First-principles data

According to DFT-r2SCAN, Ag3AsS3Te in R3m has a volume of 34.0 Å³ per atom.